compound & space group & method & result \\
\hline
Ta₄Zn & No. 11 & r2SCAN & density 15.14 g/cm³; energy above competing phases 94 meV/atom; cohesive energy 6.63 eV/atom; states at Fermi level 0.92 per eV per atom \\
Cu₇HfMo₃O₁₆(CO₄) & No. 1 & HSE06 & computed band gap 2.70 eV \\